DFT results

Formula; Symmetry; System; observed; Theory; Remark; Result
HfC; P63/mmc; (0001) surface, 4.6 Å film; -; DFT-PBEsol; -; VBM depth below vacuum 4.00 eV
(11-20)-oriented CdSiN2 surface; R3m; 4.7 Å film; -; DFT-PBE; doubtful: it includes the strain energy of another functional's geometry; surface energy 0.62 J m⁻²
(0 1 0)-oriented Al2PtCo surface; Pmc2_1; 5.2 Å film; -; DFT (LDA); -; work function 4.43 eV
InAlPAs; R3m; (11-20) surface, 4.1 Å film; -; DFT (LDA); -; EA 3.86 eV
zinc silicon nitride; R3m; substitutional copper impurity at the zinc site, 1 in 7; -; PBE+D3(BJ); -; ΔE_sub 1.60 eV
molybdenum(IV) oxide; -; (100) film, about 9 Å thick; -; DFT (LDA); doubtful; calculated band-gap energy 0.00 eV
indium(II) telluride; P6_3/mmc; sheet, 3 layers; -; PBE+D3(BJ); -; EA 4.21 eV
B20 CoSi; P213; (001) surface, 8.8 Å film; CoSi (P213): work function = 4.87 eV (polycrystal); DFT-PBEsol; -; work function 4.58 eV
GaAlSbAs; R3m; (11-20) surface, 8.3 Å film; -; HSEsol; -; EA 3.90 eV
zirconium(IV) carbide; -; (001) film, about 9 Å thick; -; DFT-PBEsol; -; work function 3.99 eV
W4GaInCu2O16; C2; -; -; CHGNet 0.3.0 (machine-learned potential); -; "Hill-averaged shear modulus GH 33.75 GPa; E_Hill 91.33 GPa; maximum zone-centre phonon frequency ω_max of the modelled cell 765.2 1/cm; mixing enthalpy with respect to C2/c CuInW2O8 and C2/c CuGaW2O8 5.387 meV atom⁻¹; Hill-averaged Poisson ratio 0.353; longitudinal acoustic velocity (polycrystalline average) 4.416 km s⁻¹"
MoWSeTe3; P3m1; -; -; r2SCAN+rVV10; -; E_form -0.30 eV atom⁻¹